Crystal; Symmetry; System; Functional; Remark; Result
NbN; P-6m2; Ca migration by the vacancy mechanism, on Nb's site, paired with a vacancy of Nb; RPBE on r2SCAN geometries; "not checked against measurements; a structure wasn't relaxed in its final electronic state"; solute–vacancy binding energy (positive = attractive) 0.76 eV
4H-SiC; -; sulfur substitutional on carbon complexed with a sulfur substitutional on carbon, 4H polytype, charge 0, Cs symmetry, atom: the defect's S, with 4 Si as neighbours; HSE06 at r2SCAN's lattice; -; Einstein frequency along the stiffest axis (all other atoms fixed) 409 1/cm